According to r²SCAN, Br6Cs2Ti in Fm-3m has a volume per atom of 35.1 Å³ per atom. According to HISS, Y2HfO3 in I4/mmm has a volume per atom of 13.1 Å³ per atom. At the BEEF-vdW level, HfPb2GeO8 in Imm2 shows a volume per atom of 13.0 Å³ per atom. According to HSEsol+SOC, BeMg2O3 in Cc has a volume per atom of 9.8 Å³ per atom.